Computed values

Formula; Case; Functional; Remark; Result
(-122) twin boundary in the monoclinic phase of HfO2; -; DFT (PBEsol); "from thin grains and few k-points, so it can be tenths of an eV off; the two grains' band edges are offset, which narrows the gap"; calculated band gap 3.83 eV
H-covered Si0.5Ge0.5(100)-(2×1) in which both atoms of every dimer carry one H each; reaction Ge-H* + SiHCl3 → Ge-Cl* + SiH2Cl2, in-plane cell area 1.22 nm²; rev-vdW-DF2//r²SCAN+rVV10; "not checked against measurements; one random arrangement of the alloy"; "reaction energy (from the separated reactants to the adsorbed products) -0.14 eV; reaction energy (from the separated reactants to the separated products) 0.09 eV; desorption energy of the gaseous product 0.23 eV"
polar orthorhombic (Pca21) HfO2 with Yb on 6.25% of the cation sites and compensating vacancies on 1.56% of the O sites; stress-free, one quasi-random Hf30Yb2O63 cell, uniform polarization reversal through the tetragonal structure; DFT (r2SCAN); "the same calculation in r2SCAN+rVV10 missed its lab check; the tetragonal structure is distorted; real films switch at far lower fields"; "intrinsic coercive field from the path's steepest slope (forward) 16.9 MV/cm; intrinsic coercive field from the path's steepest slope (backward) 16.2 MV/cm"
pristine C54 TiSi2(001); O atom (bonded to N, and to Ti of the surface) of intact adsorbed NO, adsorption density 0.64 nm⁻²; PBEsol ΔSCF on r²SCAN+rVV10 geometries; "its lab check passed, but had no case like this; the thin slab distorts; the surface is metastable, as it has a lower form; at best metastable, as a reacted form is lower"; core-level O 1s binding energy (from the Fermi level, calibrated to one measured line) 531.06 eV
Si(110) slab with H atoms on the remaining surface sites; "band of the Si-Si stretch of SiH3 bonded to Si (mixed with the motion of the slab's own bonds; Si-Si stretch of SiH2 bonded to two Si; one mode per cell) at the reacting site after the step Si2H6(g) → Si2H5* + H* (at two bonded surface atoms (bare Si and bare Si)), 1.3 nm² per periodic cell"; r²SCAN+rVV10; the product may have lower forms; "mean length of the stretching bonds 2.341 Å; Cartesian force constant between the bond's two atoms (along the bond) 9.4 eV/Å²"
gas-phase dissociative ionization e⁻ + GaH2(NMe2) → GaH(NMe2)⁺ + H + 2 e⁻; -; B2GP-PLYP-D3(BJ)//ωB97X-D3(BJ); not checked against measurements; thermochemical threshold energy at 0 K 9.91 eV
one N atom replacing one O atom in amorphous In-Ga-Zn oxide (In:Ga:Zn atomic ratio 3:2:1); 3-fold O site, pre-defect distances 1.86/1.95 Å to Ga and 2.15 Å to In; HISS; "a learned potential made the glass; not checked against measurements, and a related check on crystals missed; a single hole may be bound too weakly; one site in one model"; "transition level below conduction band (+1/0) 1.26 eV; transition level below conduction band (0/-1) 0.79 eV; transition level above valence band (+1/0) 2.19 eV; transition level above valence band (0/-1) 2.66 eV"
the gas-phase ion-pair formation e⁻ + RhCp(PF3) → Rh(PF3)⁺ + Cp⁻ + e⁻; -; r²SCAN-D4//ωB97X-D3(BJ); "not checked against measurements; a ground state's spin is unsure"; thermochemical threshold energy at 0 K 9.04 eV
the Σ41 (540)[001] symmetric tilt grain boundary in bcc W; -; DFT (PBEsol); not checked against measurements; work of separation 5.73 J/m²
interstitial H in amorphous In-Ga-Zn oxide (In:Ga:Zn = 5:1:6); mean over sites; hybrid DFT (HSE06); "a learned potential made the glass; probably too shallow; leaves out levels buried in the valence band, so may be too shallow"; filled Kohn-Sham level of H relative to the conduction band minimum (charge -1) -1.71 eV
aqueous HF2⁻ etch step on SiN_x (cage cluster Si4(NH)6, Si-N bond broken at corner Si(OH)-NH, other corners H-passivated); 1 M etchant, 3 more waters treated explicitly, associative channel, distinct from the lowest-lying path found; ωB97M-V/C-PCM//B3LYP-D4; "this method missed its lab check; ωB97M-V's Si-N barriers are far below those from measured etch rates"; Gibbs energy barrier at 25 °C (largest rise from the reactants or any minimum reached first) 55.2 kJ/mol
the gas-phase dissociative electron attachment e⁻ + SiH2ClBr → SiH2Br + Cl⁻; -; ωB97M-V//ωB97X-D3(BJ); not checked against measurements; thermochemical threshold energy at 0 K 1.14 eV
gaseous MoCp(CO)2(NO); name: dicarbonyl(cyclopentadienyl)(nitrosyl)molybdenum; ωB97M-V//ωB97X-D3(BJ); not checked against measurements; "vertical electron affinity 0.17 eV; adiabatic electron affinity 0.85 eV; anion vertical detachment energy 1.66 eV"
gas-phase dissociative attachment (e + Co(SiCl3)(CO)4 → SiCl3⁻ + Co(CO)4); -; r²SCAN-D4//ωB97X-D3(BJ); "not checked against measurements; the double hybrid and the other functionals disagree"; thermochemical threshold energy at 0 K -0.10 eV
surface reaction HCOOH(ads) → HCOO(ads) + H(ads) on Cp-covered Mo(110) (2.3 Cp nm⁻²); slab cell with a surface area of 1.75 nm²; r²SCAN+rVV10//rev-vdW-DF2; "the same calculation in rev-vdW-DF2 missed its lab check on clean surfaces' barriers; the clean surface's cell may differ in width"; energy of the transition state less that on the clean surface, both relative to the gas -0.11 eV
amorphous In-Ga-Zn oxide (In:Ga:Zn = 3:1:2); O atom (bonded to 2 In and 1 Zn at 1.89 to 2.17 Å), defect-free, quenched sample 2; r²SCAN with semicore states; "such values missed their lab check; a learned potential made the glass"; quadrupole coupling C_Q of ¹⁷O 4.86 MHz
gas-phase dissociative ionization e⁻ + GaBr3(NCMe) → GaBr2(NCMe)⁺ + Br + 2 e⁻; NCMe: acetonitrile; B2GP-PLYP-D3(BJ)//ωB97X-D3(BJ); not checked against measurements; thermochemical threshold energy at 0 K 9.97 eV
P42/mnm SnO2 containing 8.6×10²⁰ Zr atoms/cm³ in place of 3.12% of the Sn atoms; neutral dopants in a periodic supercell, undoped r2SCAN lattice parameters, without SOC; LAK on r²SCAN geometries; not checked against measurements; "mean energy of the lowest Zr d level in the conduction band (above the valence band edge) 4.65 eV; bottom of the lowest Zr d level in the conduction band (above the valence band edge) 4.57 eV; top of the lowest Zr d level in the conduction band (above the valence band edge) 4.86 eV; filling of the lowest Zr d level in the conduction band 0.0 %; share on Zr of the lowest Zr d level in the conduction band 60 %"
a-SiO2 (4.1 OH/nm²); "reaction O-H* + HfCl4 → O-HfCl3* + HCl at a full inhibitor layer of (dimethylamino)trimethylsilane (bound by SiMe3(NMe2) + H* → SiC3H9* + C2H7N; 2.8 per nm²), less one molecule per cell,, in-plane cell area 1.45 nm²"; rev-vdW-DF2//r²SCAN+rVV10; "not checked against measurements; one patch of a glass that a learned potential made; the slab has a lower form"; "transition-state energy (relative to the separated reactants) -0.07 eV; activation barrier (from the adsorbed state) 0.60 eV; shift of the transition-state energy by the inhibitor (inhibited less uninhibited surface, each at its best site) 0.40 eV; reaction energy (from the separated reactants to the adsorbed products) -0.36 eV; reaction energy (from the separated reactants to the separated products) 0.03 eV"
partially F-terminated AlN(0001) (three F to every four top Al atoms); "surface Al atom (bonded to F and 3 N; 1.7 Å below the adsorbate-free surface's top heavy atom; one of 2 alike) beside intact adsorbed HfCl4, adsorption density 1.00 nm⁻²"; HSE06 ΔSCF on r²SCAN+rVV10 geometries; "its lab check passed, but had no case like this; the slab has an unscreened polarization field; the slab's own field lowers the top's lines by roughly 0.55 eV against the substrate's; its calibration, in a metal, may not carry over; a bond of the surface opens"; core-level Al 2p3/2 binding energy (from the vacuum level of the adsorbate-free surface, calibrated to one measured line) 79.76 eV
the aqueous cleavage of the In-O bond of [In(OH)3-OSi(OH)3]⁻ (a cluster model of a silicate of In) by F⁻; 3 further explicit waters, etchant at 1 mol/L, a path on which the metal first binds the new group; LC-ωPBE-D3(BJ)/SMD//B3LYP-D4; "this method missed its lab check; continuum solvation is poor at so high a charge; the metal has fewer neighbors than in many solids, so may react far more easily than its film; the metal may hold too few waters; ωB97M-V's barriers on metals are below measured ones; forms with a further bridge, which can be much lower, were left out"; "Gibbs energy barrier at 25 °C (largest rise from the reactants or any minimum reached first) 48.7 kJ/mol; log10 of the Eyring rate per bond in s⁻¹ (25 °C, 1 mol/L of etchant) 4.3"
Al-substituted polar orthorhombic HfO2 with Al on 12.5% of cation sites and 3.12% of the O sites vacant to compensate it; (001)-oriented film, ε = +2% (biaxial), one Hf28Al4O62 special quasirandom structure, monodomain, x1 along the long cell axis, x3 along P referenced to fluorite; r²SCAN+rVV10; "not checked against measurements; a more distorted form of the stress-free polar phase is lower"; "piezoelectric constant e33 -2.68 C/m²; piezoelectric constant e31 -3.01 C/m²; piezoelectric constant e32 -1.31 C/m²; piezoelectric constant e15 -0.23 C/m²; piezoelectric constant e24 0.37 C/m²"
transition state in the aqueous cleavage of the Ge-H bond of GeH(GeH3)2-H (a cluster model of germanium) by HF2⁻; "2 further explicit waters, etchant at 1 mol/L, direct path with no adduct; at this point: Ge-F forms, Ge-H breaks and H transfer"; B3LYP-D4/C-PCM; -; "Ge-H distance (bond to the leaving group) 1.935 Å; magnitude of the imaginary frequency 487 cm-1; Ge-F distance (forming bond) 2.006 Å; angle between the forming bond and the bond to the leaving group 174 degrees"
ruthenium substituted on the Cu sublattice at the symmetric (101)[010] tilt grain boundary in θ-CuAl2; with 4.34 solute atoms per square nanometre; r²SCAN + Landauer transport; "this method missed its lab check on pure metals' clean boundaries; a lower structure of the clean boundary exists; may not be converged"; "specific resistance added to the clean boundary's 0.794 fΩ m²; specific resistance 1.46 fΩ m²; mean electron reflection probability 58.8 %; Landauer conductance per area 0.4023 ×10¹⁵ S/m²"
gas-phase reaction Ir(thd)(CO)2 → Ir(CO)2 + thd; thd: 2,2,6,6-tetramethyl-3,5-heptanedionato; r²SCAN-D4//PBE0-D3(BJ); "not checked against measurements; spin-orbit coupling is treated only roughly"; bond dissociation enthalpy at 298 K 456.7 kJ/mol
aqueous-phase Si–H scission by HF2⁻ in the SiH(SiH3)2-H cluster model of Si; 1 M etchant, 6 more waters treated explicitly, associative channel; ωB97M-V/C-PCM//B3LYP-D4; "this method missed its lab check; the change with temperature is unreliable"; log10 of the Eyring rate per bond in s⁻¹ (80 °C, 1 mol/L of etchant) -1.2
gas-phase ion-pair formation e⁻ + AlH(SMe) → AlH⁺ + SMe⁻ + e⁻; -; B2GP-PLYP-D3(BJ)//ωB97X-D3(BJ); not checked against measurements; thermochemical threshold energy at 0 K 8.80 eV
GaAs (F-43m) with C on 3.7% of the Ga sites (8.1×10²⁰ cm⁻³); periodic array of neutral dopants, at the undoped r2SCAN lattice, no spin-orbit coupling; DFT (r2SCAN); "not checked against measurements; the conduction band edge is ill-defined"; "shift on doping of the lowest level into which the conduction band edge splits -1.070 eV; spectral weight of the lowest level into which the conduction band edge splits 25 %; shift on doping of the second-lowest level into which the conduction band edge splits 0.177 eV; spectral weight of the second-lowest level into which the conduction band edge splits 70 %"
SiO2 on Si(110); Si dangling bond (backed by three Si, a centre of the Pb family) near the interface, 0.9 Å into the Si from interface 1, total charge 0, reaction: Si• + HCl → Si-Cl + H; hybrid DFT (HSE06); "one path at one site in one model; the released atom ends up bonded, not free; not checked against measurements"; "energy of the initial state relative to the neutral dangling bond alone and HCl in the gas 1.12 eV; energy of the transition state relative to the neutral dangling bond alone and HCl in the gas 1.38 eV; energy of the final state relative to the neutral dangling bond alone and HCl in the gas 0.15 eV; reaction energy from separated reactants to separated products 0.83 eV"
superlattice of alternating rutile TiO2 and ZrO2 layers in the (110) orientation; 2/2 cation-layer stacking, stress-free P-1 structure, ideal rutile axes, a ≤ b, monodomain, clamped-cell response at 0 K; DFT (LDA); "the same calculation in r2SCAN+rVV10 missed its lab check; undoped rutile TiO2 comes out much too soft"; "mean static permittivity 53.5; static permittivity normal to the layers 51.7; static permittivity along a 39.0; static permittivity along b 41.4; static permittivity along c 80.1"
gas-phase reaction cyclo[CH(SiCl3)CHCHCHCH] → cyclo[C(SiCl2)CHCHCHCH] + HCl; -; r²SCAN+rVV10//PBE0-D3(BJ); not checked against measurements; reaction enthalpy at 298 K 289.7 kJ/mol
polar orthorhombic (Pca21) Hf0.5Zr0.5O2 with In on 3.12% of the cation sites and Ta on 3.12% of the cation sites; stress-free, one quasi-random Hf15Zr15InTaO64 cell; HSE06 on r²SCAN+rVV10 geometries; not checked against measurements; calculated band gap (counting any defect levels) 5.34 eV